Computed values

An O dopant on a P site in InP (charge +1, no free-carrier scattering, 1e20 defects/cm³) was studied in r2SCAN + T-matrix and Boltzmann transport (remark: this method missed its lab check on dopants that give free carriers; the change in the bonds probably reaches beyond the atoms calculated), where its lattice thermal conductivity at 300 K (with only the defect's mass change) equals 61.8 W/(m K).